| Compound | Space group | Case | Theory | Remark | Activation energy of diffusion with equilibrium vacancies (Zr-rich) [eV] | Activation energy of diffusion with equilibrium vacancies (C-rich) [eV] |
|---|---|---|---|---|---|---|
| ZrC (zirconium carbide) | Fm-3m | Ge diffusion by exchange with a vacancy, C sublattice, paired with V_C, rich limits at the elemental references or the onset of spontaneous vacancy formation, other compounds not considered | PBEsol on r2SCAN geometries | the same calculation in r2SCAN missed its lab check; diffusion in real samples may be far faster | 2.85 | 3.82 |